compound & case & theory & remark & result \\
\hline
amorphous GaZnO_x (Ga/Zn = 2/1) & O atom (bonded to 3 Ga at 1.81 to 1.94 Å), melt-quench model no. 4, without defects & r²SCAN with semicore states & such values missed their lab check; a learned potential made the glass & ¹⁷O NMR quadrupolar coupling parameter C_Q 5.78 MHz \\
amorphous phase of In-Ga-Zn-O with 2:3:1 cation stoichiometry & O atom (bonded to 1 In and 3 Ga at 1.87 to 2.29 Å), melt-quench model no. 4, without defects & LAK on r²SCAN geometries & such values missed their lab check; a learned potential made the glass & ¹⁷O NMR quadrupolar coupling parameter C_Q 2.02 MHz \\
amorphous InGaO_x (In/Ga = 2/1) & O atom (bonded to 2 In and 1 Ga; to 2 In and 2 Ga without the defect; 3.00 Å from the defect) at two interstitial H from a split H2 (charge 0; as one H on metal and a hydroxyl; the metals nearest to either H are In at 1.8 Å, Ga at 2.6 Å, In at 2.7 Å, In at 2.7 Å and In at 2.8 Å) & DFT-r2SCAN & such values missed their lab check; a learned potential made the glass; the sign means little, as η is near 1 & ¹⁷O NMR quadrupolar coupling parameter C_Q -3.94 MHz; ηQ 0.95 \\
amorphous InGaO_x (In/Ga = 1/2) & O atom (bonded to 2 In and 1 Ga; 3.78 Å from the defect) at an O vacancy (charge +2; the missing O was bonded to 2 In and 1 Ga; nearest metals In at 2.2 Å, In at 2.3 Å, Ga at 2.8 Å, Ga at 3.3 Å and Ga at 3.5 Å) & LAK on r²SCAN geometries & such values missed their lab check; a learned potential made the glass; includes a lasting rearrangement of the glass & ¹⁷O NMR quadrupolar coupling parameter C_Q 5.08 MHz \\
amorphous InGaO_x (In/Ga = 1/5) & O atom (bonded to 3 Ga at 1.87 to 1.99 Å), melt-quench model no. 4, without defects & LAK on r²SCAN geometries & such values missed their lab check; a learned potential made the glass & ¹⁷O NMR quadrupolar coupling parameter C_Q 3.16 MHz \\
amorphous Ga-Zn oxide (Ga:Zn = 5:1) & O atom (bonded to 3 Ga; 2.79 Å from the defect) at an O vacancy holding two H (charge +2; as one H on metal and a hydroxyl; the missing O was bonded to 3 Ga; nearest metals Ga at 1.8 Å, Ga at 2.0 Å, Ga at 2.2 Å, Ga at 3.1 Å and Zn at 3.6 Å) & HSE06 on r²SCAN geometries & such values missed their lab check; a learned potential made the glass & ¹⁷O NMR quadrupolar coupling parameter C_Q 4.51 MHz \\
amorphous phase of In-Ga-Zn-O with 3:2:1 cation stoichiometry & O atom (bonded to 1 In, 1 Ga and 1 Zn; 3.82 Å from the defect) at interstitial H (charge +1; as a hydroxyl; nearest metals In at 2.4 Å, In at 2.6 Å, Ga at 3.0 Å, In at 3.1 Å and In at 3.3 Å) & DFT-r2SCAN & such values missed their lab check; a learned potential made the glass & ¹⁷O NMR quadrupolar coupling parameter C_Q 3.69 MHz; ηQ 0.87 \\